As2CaP2Pd2 (Immm, #71) | r2SCAN (remark: doubtful: the cell and its end members may not have kept one structure) | energy of mixing from CaPd2P4 and CaPd2As4 in the I4/mmm structure 29.38 meV/atom